DFT results

Crystal & Space group & Theory & Result \\
\hline
monoclinic Ag$_{12}$Zn$_2$Ga$_5$ & C2/m & r2SCAN meta-GGA & DOS at the Fermi level 0.29 per eV per atom \\
hexagonal Sr$_2$NiZn$_2$P$_3$ & P6$_3$/mmc & HSE06 hybrid DFT & theoretical E$_g$ 0.00 eV \\
trigonal K$_3$LiHg$_2$F$_9$ & P$\bar{3}$m1 & r2SCAN meta-GGA & ρ × λ (worst axis) 276 ×10⁻¹⁶ Ω m²; spin polarization P of the electric current -100 % \\
orthorhombic Sr$_2$PdSi & Amm2 & r2SCAN meta-GGA & real part of the dielectric function at 633 nm -0.67; imaginary permittivity ε″ at 633 nm 11 \\
hexagonal SrIn$_2$P$_2$ & P6$_3$/mmc & r2SCAN+rVV10 & theoretical E$_g$ 0.79 eV \\
monoclinic K$_2$UB$_2$O$_7$ & C2/c & r2SCAN + spin-orbit coupling & valence-band spin splitting 0.00 meV; spin-splitting parameter α of the valence band 0.00 eV Å; spin splitting of the conduction band 0.00 meV; SOC-induced spin-splitting parameter α (conduction band) 0.00 eV Å \\
tetragonal ScHfZn$_2$ & P4/mmm & r2SCAN meta-GGA & CIELAB lightness L* 77; a* coordinate in CIELAB color space -1; CIE b* 2; chroma (C*$_{ab}$) 3 \\
monoclinic Sc$_4$AsTe$_4$ & C2/m & r2SCAN+rVV10 & electric field gradient V$_{zz}$ at As -0.37 ×10²¹ V/m²; As-site field-gradient asymmetry parameter 0.07; modulus of the arsenic nuclear quadrupole coupling e²Qq/h 2.76 MHz; highest As NQR frequency 1.38 MHz \\
rhombohedral Li$_3$Mg$_3$In$_2$ & R3m & r2SCAN meta-GGA & average volume per atom 20.0 Å³ per atom \\
tetragonal Co$_8$Rh & I4/mmm & r2SCAN meta-GGA & magnetic polarization J 1.83 T; spin polarization ratio at the Fermi level -61 % \\
Fe3Sb(PO4)6 & R3 & r2SCAN+U & closest P–O contact distance 1.51 Å; closest Sb–O contact distance 1.95 Å; closest Fe–O contact distance 1.96 Å \\
triclinic Cu$_3$Cr$_4$(PO$_4$)$_6$ & P$\bar{1}$ & r2SCAN+U & closest P–O contact distance 1.49 Å; closest Cr–O contact distance 1.89 Å; closest Cu–O contact distance 1.90 Å \\
orthorhombic Y$_3$Co$_2$ & Cmmm & r2SCAN meta-GGA & electric field gradient V$_{zz}$ at Co -3.74 ×10²¹ V/m²; Co-site field-gradient asymmetry parameter 0.12; modulus of the cobalt nuclear quadrupole coupling e²Qq/h 38.0 MHz; highest Co NQR frequency 8.13 MHz \\
monoclinic Sc$_4$SiPSe$_2$ & P2/m & r2SCAN meta-GGA & real part of the dielectric function at 633 nm 5.8; imaginary permittivity ε″ at 633 nm 13 \\
monoclinic Na$_2$U$_2$SnSe$_6$ & C2/m & r2SCAN+rVV10 & net spin moment 0.36 μ_B/atom \\
tetragonal CsTl$_2$ZnF$_5$ & I4/mcm & r2SCAN meta-GGA & electron DOS effective mass 0.51 m_0; CB effective density of states at room temperature 9.1e+18 per cm³; splitting between the lowest and second-lowest conduction bands 0.23 eV; effective mass (holes) 1.5 m_0; density of states effective mass of holes 5.0 m_0; effective DOS N$_v$ (T = 300 K) 2.8e+20 per cm³ \\
C8H11N4NaO8 & P-1 & r2SCAN meta-GGA & electronic band gap at the r2SCAN level without SOC 3.03 eV \\
Br$_2$Cl$_2$W & C2/m & r2SCAN+U+rVV10 & electric field gradient V$_{zz}$ at W 33.5 ×10²¹ V/m²; W-site field-gradient asymmetry parameter 0.69; electric field gradient V$_{zz}$ at Br -32.6 ×10²¹ V/m²; Br-site field-gradient asymmetry parameter 0.25; modulus of the bromine nuclear quadrupole coupling e²Qq/h 243 MHz; highest Br NQR frequency 123 MHz \\
monoclinic CdGeO$_3$ & C2/c & HSE06 hybrid DFT & theoretical E$_g$ 3.26 eV \\
HfTaTe4 & C2/m & r2SCAN+rVV10 & 400–700 nm absorption cross section per volume of a sphere in water in the small-particle limit 18 μm²/μm³; 700–1350 nm absorption cross section per volume of a sphere in water in the small-particle limit 8.3 μm²/μm³ \\
monoclinic Ni$_7$In$_3$ & C2/m & r2SCAN meta-GGA & unscreened plasma frequency 2.60 eV; root-mean-square Fermi velocity 2.74 ×10⁵ m/s; ρλ 22.4 ×10⁻¹⁶ Ω m²; lowest free-carrier plasma energy 2.14 eV; largest principal value of ω$_p$ 2.94 eV; best-axis ρλ 19.3 ×10⁻¹⁶ Ω m² \\
hexagonal Y$_3$Ni$_{11}$Ge$_4$ & P6$_3$/mmc & r2SCAN meta-GGA & closest Ni–Ge contact distance 2.32 Å; shortest Ni–Ni bond length 2.51 Å; closest Y–Ge contact distance 2.79 Å \\
monoclinic K$_9$InSe$_7$ & P2$_1$/c & r2SCAN+rVV10 & shortest Se–Se bond length 2.45 Å; closest In–Se contact distance 2.58 Å; closest K–Se contact distance 3.17 Å \\
rhombohedral Y$_3$MnCo$_8$ & R3m & r2SCAN meta-GGA & electron occupation of the 4d subshell per yttrium atom 2.5; occupied Y 4d band center relative to the Fermi level -2.55 eV; electron occupation of the 3d subshell per manganese atom 5.5; occupied Mn 3d band center relative to the Fermi level -2.93 eV; electron occupation of the 3d subshell per cobalt atom 7.8; occupied Co 3d band center relative to the Fermi level -2.46 eV \\